First-principles data

Within RPBE//r²SCAN+rVV10, the removal of one surface atom as GaF3(g) on initially bare GaAs(110), after adsorbing 5.9 F per nm² (1.35 nm² cell) (remark: not checked against measurements; a rebuilt layer, which a real surface needn't reach; an upper bound) is found to have an E_rem, lowest value among the sites found, any ligands sourced from the surface of 3.33 eV.
Within HSE06-D3(BJ)//r²SCAN+rVV10, the ligand transfer O* + Hacnac → O-H* + acnac* (acnac = 4-iminopent-2-en-2-olate), which hands acnac to a top Al atom (originally bonded to 3 O) on clean α-Al2O3(0001) surface (1.37 nm² cell) (remark: not checked against measurements) is found to have a forward activation barrier starting from the adsorbed reactant of 0.53 eV, a transition-state energy relative to the separated reactants of -2.16 eV and a barrier height for the reverse reaction of 0.80 eV.
Within HSE, Hf on Al's site next to Y on Al's site in wurtzite AlN (P63mc) (charge 0, spin 1/2, about C1 symmetry, nucleus: Hf with 4 N at 2.02 to 2.10 Å, part of the defect and with the most spin) is found to have a Voronoi spin population of the atom of 0.312 electrons, a s-orbital spin population in the atom's PAW sphere of 0.004 electrons, a local p-channel spin population (PAW-sphere projection) of 0.015 electrons and an atomic d spin population ρ_d (PAW sphere) of 0.165 electrons.
the bimolecular gas-phase exchange IrH2F4 + AlH3 → IrH3F3 + AlH2F was studied in r²SCAN-D4//ωB97X-D3(BJ) (remark: not checked against measurements; a species has a lower, rearranged form; strong spin-orbit coupling is left out; a species is a high-lying quartet, not what would really form), where its 298 K reaction enthalpy equals -135.4 kJ mol⁻¹.
an Ca atom inserted into amorphous Si2N2O (mean over cells' lowest sites) was studied in HSE06 on r²SCAN geometries (remark: not checked against measurements; a learned potential made the glass; the guest binds to a flaw of the glass in some cells; a charge between them is left out, as it didn't stay on the guest), where its transition level ε(2+/0) measured from the VBM equals 2.09 eV.
Within HSE06+D3(BJ), interstitial H near the interface of amorphous HfO2 on monolayer MoS2 (0.5 Å into the amorphous HfO2 from interface 2, bonded to 1 O at charge +1, bonded to 1 S at charge -1) (remark: one site in one model; shallow levels aren't counted) is found to have a stable charge state q for all Fermi levels in the gap of the MoS2 monolayer of 1 e.
an O vacancy with added H near the interface of orthorhombic Hf0.5Zr0.5O2(100) on amorphous Al2O3 (0.0 Å into the amorphous Al2O3 from interface 1) was studied in HSE (remark: one site in one model; this method missed its lab check), where its isotropic hyperfine coupling constant A_iso of the 91Zr nucleus with the most spin density, charge state 0 equals 91.4 MHz.
Zr(CH3C(CH2)CH3)Br3 adsorbed on Al-terminated D023-ZrAl3(110) was studied in r²SCAN+rVV10//rev-vdW-DF2 (remark: the same calculation in rev-vdW-DF2 missed its lab check), where its formation energy ΔE_f with respect to solid zirconium and gaseous HBr, CH4 and H2 equals -3.89 eV.
HCO adsorbed on Ru(0001) precovered with 1.3 (Cp) per nm² (1.59 nm² cell) was studied in r²SCAN+rVV10//rev-vdW-DF2 (remark: the same calculation in rev-vdW-DF2 missed its lab check on clean surfaces; an adsorbed state may be short-lived), where its formation energy (gas-phase references: CH4, H2O, H2) equals 1.24 eV.
Within HSE06 on r²SCAN geometries, a Zn atom (bonded to 4 O; 3.27 Å from the defect) at an O vacancy holding one H (charge -1; as H on metal; the missing O was bonded to 2 In and 1 Zn; nearest metals In at 1.8 Å, In at 1.9 Å, Zn at 2.2 Å, Ga at 3.3 Å and Zn at 3.5 Å) in InGaZnO4 (amorphous, quench rate = 3 K/ps) (remark: such values missed their lab check; a learned potential made the glass; it may ionize in a larger cell; metals trap two of the electrons, and in HSE06 such forms are almost never as stable as charge +1) is found to have a ⁶⁷Zn NQCC (C_Q) of 28.7 MHz.
Within RPBE//rev-vdW-DF2, SiHCl3* → SiCl3* + H* over Ni-terminated δ-Ni2Si(100) (axes b < a < c) in the presence of 13.4 Si per nm² (1.05 nm² cell) (remark: the surface itself rearranges; it binds differently on the clean surface) is found to have a transition-state destabilisation relative to the clean surface, both energies referenced to the gas (positive = less stable) of 1.41 eV.
Within r²SCAN on HSE06 geometries, the Al_Hf–Ti_Hf center in monoclinic HfO2 (charge 0, spin 1/2, about C1 symmetry, nucleus: O with 1 Ti at 1.89 Å and 2 Hf at 2.12 to 2.21 Å, 2.65 Å from the atom with the most spin) (remark: a lower, rearranged state exists; the sign means little, as η is near 1) is found to have a quadrupolar coupling constant χ of oxygen-17 of 1.92 MHz.
Within RPBE//r²SCAN+rVV10, the reaction O(surface) + F2(g) → 2 F(surface) + 1/2 O2(g) on initially clean anatase TiO2(001) after substitution of 7.0 O atoms per nm², each by 2 F (1.28 nm² cell) (remark: not checked against measurements; the starting surface has a lower form) is found to have a ΔE_r averaged over coverage from 0 to this value of -4.42 eV.
Within RPBE on rescaled r²SCAN geometries, diffusion of interstitial Cl in WN (Pm-3m) (at rest Cl takes a site of N and pushes that atom out) (remark: not checked against measurements; the lowest interstitial has a host atom off its site, which may take a high barrier to reach; in the undisturbed crystal it would dissolve less, bind to vacancies much more strongly and perhaps move faster; a lower path may have been missed) is found to have an E_m (3D diffusion, without ZPE) of 5.08 eV and a ZPE-corrected 3D migration barrier (ZPE from r2SCAN) of 5.06 eV.
P on Ge's site with added H near the interface of pseudomorphic Si0.5Ge0.5 on Si(001) (3.5 Å into the Si0.5Ge0.5 from interface 1) was studied in HISS (remark: one site in one model; the passivant doesn't stay bonded at the defect; not checked against measurements), where its passivation reaction energy E_r (products minus reactants) using H2 molecules as the reference, with the Fermi level halfway between the Si0.5Ge0.5 band edges equals 1.11 eV.
Al(acac)(CH3)(a) → Al(CH3)(a) + acac(a) on rhodium (100) (acac: acetylacetonate) was studied in RPBE//rev-vdW-DF2, where its forward activation barrier from the adsorbed reactant equals 0.99 eV.
Within HSE, a Ru_In center in ordered In0.25Al0.75P (P-43m) (an ordered alloy) (remark: less sure for a partly filled d or f shell; a charge may not be stable; the host's gap may be too narrow) is found to have a transition level ε(-/2-) measured from the VBM of 2.17 eV and a transition level ε(-/2-) measured down from the CBM of 0.23 eV.
An O_i center in Ti2CN (I4_1/amd) (most stable site, O takes a site of N and pushes that atom out, O next to 6 Ti and 1 C, one N atom moved from its own site to a site of C, host C displaced off the lattice sites, O taken from O2 gas) was studied in r²SCAN (remark: not checked against measurements; the lowest interstitial has a host atom off its site, which may take a high barrier to reach; in the undisturbed crystal it would dissolve less, bind to vacancies much more strongly and perhaps move faster), where its E_sol (no ZPE) equals 0.73 eV and its ZPE-corrected solution energy equals 0.75 eV.
Cleavage on the (210) plane of NiAl (Pm-3m) (cut between atomic planes 0.64 Å apart, with Ni outermost on one side and Al on the other) was studied in r²SCAN (remark: r2SCAN probably overstates the clean faces' magnetism), where its decohesion energy without relaxation at a separation of 0.15 Å beyond the equilibrium interplanar spacing equals 0.119 J m⁻², its decohesion energy without relaxation at a separation of 0.3 Å beyond the equilibrium interplanar spacing equals 0.408 J m⁻², its decohesion energy without relaxation at a separation of 0.45 Å beyond the equilibrium interplanar spacing equals 0.785 J m⁻², its decohesion energy without relaxation at a separation of 0.6 Å beyond the equilibrium interplanar spacing equals 1.199 J m⁻², its decohesion energy without relaxation at a separation of 0.8 Å beyond the equilibrium interplanar spacing equals 1.750 J m⁻² and its decohesion energy without relaxation at a separation of 1.05 Å beyond the equilibrium interplanar spacing equals 2.381 J m⁻².
Hf0.5Zr0.5O2 (polar orthorhombic, No. 29) doped with Sc on 6.25% of cation sites and H on 3.12% of anion sites (stress-free, one quasi-random Hf15Zr15Sc2O62H2 cell) was studied in r²SCAN+rVV10, where its average low-frequency dielectric constant at constant strain equals 22.5, its static dielectric tensor component ε_11 at fixed strain, with 1 along the long axis a equals 19.7, its clamped static relative permittivity along b equals 23.6 and its ε_c at fixed strain (static, polar axis) equals 24.1.
Within HSE06 on r²SCAN geometries, a metal with a share of the trapped electrons at interstitial H (charge -1; with two electrons trapped on metals) in gallium zinc oxide (amorphous, 5 Ga per 1 Zn) (remark: such values missed their lab check; a learned potential made the glass; some sites may ionize in a larger cell; most sites include a lasting rearrangement of the glass) is found to have a ⁶⁷Zn nuclear quadrupole coupling constant C_Q (mean absolute value, 9 sites with Zn in that position) of 23.9 MHz, a 9-site minimum of the magnitude of C_Q = eQV_zz/h for Zn-67 where the atom in question is Zn of 17.3 MHz, a maximum magnitude of the ⁶⁷Zn quadrupolar coupling constant C_Q over 9 sites where that atom is Zn of 34.6 MHz and a standard deviation (1σ) of the magnitude of the ⁶⁷Zn quadrupolar coupling constant C_Q over 9 Zn sites of 6.3 MHz.
One Ne atom in amorphous Sc2O3 (at one cell's bottleneck, in a ring of 5 Sc and 5 O atoms, centred 1.52 Å from the nearest atom of the undisturbed glass, closest contact Ne to Sc 2.18 Å) was studied in PBE0-D3(BJ) on r²SCAN+rVV10 geometries (remark: not checked against measurements; a learned potential made the glass; bonds of the glass change; one of the path's saddles is unconfirmed, so the barrier may be too low; a lower path may be missing), where its bottleneck energy of the easiest permeation path through the glass, relative to the permeant in vacuum equals 3.03 eV and its migration barrier from the lowest-energy site to the highest saddle point on the most favorable path through the glass equals 2.54 eV.
Within r²SCAN, an In atom (bonded to 6 O; 3.40 Å from the defect) (the lower in shift of 2 such) at an O vacancy holding one H (charge +1; as H on metal; the missing O was bonded to 2 In and 1 Ga; nearest metals In at 1.9 Å, In at 2.1 Å, Ga at 2.7 Å, Ga at 3.1 Å and Ga at 3.4 Å) in amorphous In-Ga-Zn oxide (In:Ga:Zn = 3:2:1) (remark: not checked against measurements; a learned potential made the glass; without the cell's charged background, about 0.2 eV higher per unit of positive charge; with the core hole its sign may differ) is found to have an In 1s binding energy shift in the initial-state approximation, relative to the In mean in the pristine film of -0.49 eV and an initial-state contribution to the In 1s binding energy shift, referenced to the same atom with no defect present of -0.09 eV.
C on O's site near the interface of amorphous Al2O3 on amorphous InGaZnO4 (1.2 Å into the amorphous InGaZnO4 from interface 1) was studied in HSE (remark: one site in one model; a metastable level; the glass itself may hold the carrier; a nearby site is lower; a lower state of another sort isn't counted; includes a wider rearrangement of the stack; an unsure charge correction; this method missed its lab check), where its ε(+5/+4) − E_VBM, a-InGaZnO4 equals 0.63 eV.
A Pd_Bi center in BiSbTe3 (P2/m) (an ordered alloy, with the pure elements as reservoirs) was studied in r²SCAN+rVV10 with HSE06 band edges (remark: an unsure finite-size correction; not checked against measurements), where its formation energy with the Fermi level at midgap equals 0.76 eV and its equilibrium charge state for a mid-gap Fermi level equals -1 e.
Within HSE06 ΔSCF, a Ga atom (bonded to 5 O at 1.86 to 2.02 Å; 2.4 Å from the defect's centre; at the interface) at an O vacancy (charge +2; 0.8 Å into the β-Ga2O3 from the interface) in a stack of β-Ga2O3(-201) capped with amorphous Al2O3 (remark: atoms' shifts narrowly missed their lab check; one small model of the interface; the glass has partly ordered; includes a wider rearrangement of the stack) is found to have a ΔBE (Ga 2p, same atom, with defect minus without) of 0.89 eV.
Within HSE, antisite Si on the C sublattice next to vanadium replacing Si in 4H-SiC (4H polytype, charge -1, spin 1, on the quasi-cubic site of C and the quasi-cubic site of Si, about C3v symmetry, nucleus: Si with 4 C at 1.89 to 1.91 Å, 4.33 Å from the atom with the most spin) (remark: the isotropic part lacks core polarization) is found to have a Si-29 contact hyperfine constant of 2.07 MHz and an anisotropic ²⁹Si hyperfine constant b (A∥ = a + 2b) of 0.11 MHz.
Within r²SCAN+rVV10//rev-vdW-DF2, adsorbed COOH splitting into adsorbed CO and OH on the C54-TiSi2(131) slab (Si/Ti-terminated, axes a < b < c) (remark: not checked against measurements) is found to have a reaction energy E_rxn, non-interacting separate adsorbates of -1.19 eV.
Within r²SCAN+rVV10, the band of the O-H stretch of weakly hydrogen-bonded OH bonded to Si (the lower in wavenumber of 2 such; 2 modes per cell) at the reacting site before the step O-H* + SiMe3(NC4H8) → O-SiMe2(NC4H8)* + CH4 on α-cristobalite SiO2(101) slab bearing 4.9 single silanols (≡Si-OH) per square nanometer of surface (1.6 nm² cell) (remark: not checked against measurements) is found to have an absolute IR intensity A per cell (E-field perpendicular to the surface) of 35 km/mol.
a reaction intermediate of NiCl2 + AlI3 → NiClI + AlClI2 (ligand exchange, gas phase) (triplet, with both the old and the new bonds) was studied in ωB97X-V, where its r_Al–Cl (bond formed during the reaction) equals 2.20 angstrom and its Mayer bond order of the Al–Cl bond formed in the reaction equals 0.84.
The Fe_Ga–Ge_Ga center in monoclinic Ga2O3 (charge 0, spin 2, on the Ga site with 4 O at a mean 1.84 Å and the Ga site with 6 O at a mean 2.00 Å, about C1 symmetry, nucleus: Ge with 4 O at 1.73 to 1.78 Å, part of the defect, 3.32 Å from the atom with the most spin) was studied in HSE (remark: the isotropic part lacks core polarization), where its smallest-magnitude principal value of the ⁷³Ge hyperfine tensor equals -0.22 MHz, its ⁷³Ge A-tensor principal component (second largest in magnitude) equals -0.35 MHz and its ⁷³Ge A-tensor eigenvalue of largest magnitude equals -0.44 MHz.
Within r²SCAN, an O atom (bonded to 1 In and 3 Ga; 3.06 Å from the defect) at interstitial H (charge -1; as a hydroxyl; nearest metals In at 2.5 Å, Ga at 2.6 Å, Ga at 2.6 Å, In at 3.0 Å and Ga at 3.2 Å) in indium gallium oxide (amorphous, 1 In per 5 Ga) (remark: such values missed their lab check; a learned potential made the glass; metals trap two of the electrons, and in HSE06 such forms are almost never as stable as charge +1) is found to have a ¹⁷O NMR quadrupolar coupling parameter C_Q of 3.95 MHz and an EFG asymmetry parameter η of 0.05.